Simulation summary

Calculations on SrSnV2O8 [C2/c] with r²SCAN (remark: without LO-TO splitting) yield a highest Γ-point phonon frequency of 981 cm^-1.